According to DFT (PBEsol), the band of the antisymmetric C-H stretch of CH2 bonded to two C (mixed with the antisymmetric C-H stretch of CH2 bonded to C and Si; one mode per cell) at the reacting site after the step O-H* + Si(nPr)Cl3 → O-Si(nPr)Cl2* + HCl on hydroxylated (101) face of α-cristobalite SiO2 with 4.9 OH nm⁻² present as single silanols (cell area 1.6 nm²) (remark: not checked against measurements; the product may have lower forms; rough, from few k-points) has an IR intensity per cell summed over both in-plane directions of 2.2 km/mol.
According to DFT (PBEsol), the band of the Si-H stretch of SiH bonded to three Si (5 modes per cell) at the reacting site before the step Si-H* + MoO2Cl2 → Si-MoO2Cl* + HCl on H-passivated Si(110) surface with one H bonded to each top-layer Si (cell area 1.3 nm²) (remark: not checked against measurements) has an infrared intensity per cell for polarization perpendicular to the surface of 39 km/mol.